Cd3K3Na3PbS12Sn2 (C2); DFT (r2SCAN); hole mass (harmonic mean over directions) 0.975 m_e; median energy of the optical transitions 6.058 eV; energy of mixing from KNaCdSnS4 and KNaCdPbS4 in the I-4 structure 0.321 meV/atom
Hf2S4Se2Zr (C2), 2D sheet, 1L; MGGAC; theoretical band gap 1.6 eV
In3SbTe2 (Immm); OFR2; density of states within about 0.2 eV of the Fermi level 0.299 states/eV per atom
IrNi3Sn4Sr2 (P-4m2); DFT-PBEsol; density of states within about 0.4 eV of the Fermi level 0.605 states/eV per atom
Br5ClCs2Ta (I4mm); v2-sregTM; density of states within about 0.4 eV of the Fermi level 0.801 states/eV per atom
Nb2Rh3Ta (P4/mmm); DFT (r2SCAN); density of states within about 0.4 eV of the Fermi level 0.776 states/eV per atom
NbO8Ti3 (C2/m), neutral oxygen vacancy (V_{O}) (site 2 of 3), 36 atoms per supercell, pure elements as reference; DFT-PBEsol; formation energy 5.3 eV
Co3Nb2Sn(10-10) (P63/mmc), slab thickness = 12.9 Å; DFT (LDA); work function 4.1 eV